Q: What does r²SCAN+U give for CrSnO4 in C2/m, monoclinic?
A: The cell volume per atom is 10.8 Å^3/atom.

Q: What does r2SCAN meta-GGA give for Ag2Cu7O8 in Cmm2, orthorhombic (remark: the magnetic order is undecided)?
A: The magnetic moment per atom is 0.00 μB/atom.

Task: estimate the r2SCAN meta-GGA result for NaCrF3 in C2/c, monoclinic.
Answer: E_form -2.80 eV/atom

Q: What does GGA-PBE give for 3R-copper(I) aluminate?
A: The magnetic moment per atom is 0.00 μB/atom.

Q: What does r2SCAN meta-GGA give for LiCuNbO4 in C2/c, monoclinic?
A: The maximum local magnetic moment is 0.66 μ_B, the saturation magnetisation μ_0M_s is 0.00 T and the energy gain of the FM state over the most stable alternative spin configuration is -4 meV per magnetic atom.

Q: What does r2SCAN meta-GGA give for SrHgF4 in I4_1/amd, tetragonal?
A: The cell volume per atom is 15.2 Å^3/atom.

Q: What does r2SCAN meta-GGA give for aurous chloride in Ibam, orthorhombic?
A: The ρ_calc is 7.26 g/cm³, the ΔE vs. competing phases is 26 meV atom⁻¹ and the cohesive energy is 2.65 eV/atom.
Experiment gives AuCl (I41/amd) a density of 7.8 g/cm³ (293 K, pycnometry) and a cohesive energy of 526 kJ/mol (heats of formation).

Task: estimate the r²SCAN+rVV10 result for MgV2N4 in R-3m, rhombohedral.
Answer: ρ_calc 3.64 g/cm³, ΔE vs. competing phases 228 meV atom⁻¹ and cohesive energy 5.32 eV/atom